r²SCAN+U run on Ce₂Cl₂O₇Ta₂ (C2/m) finished: B_0 = 135 GPa
r2SCAN run on YAgIn (P-6m2) finished: number of electrons in occupied 5p states per In atom = 2.6, indium 5p band centre (filled states only, Fermi level at zero) = -2.20 eV